Crystal  Space group  System  Method  Mass per unit volume [g/cc]  Average nearest-neighbor distance ⟨d_NN⟩ [Å]  Lattice parameter along the a axis [Å]  Lattice constant c [Å]  Average distance between Ge and its 4 nearest neighbours [Å]  Average distance between C and its 4 nearest neighbours [Å]
Pb₄GeCSn₂  P4̄m2, no. 115  periodic 1/1 multilayer  DFT-PBEsol  7.711  2.650  4.322  13.27  2.721  2.440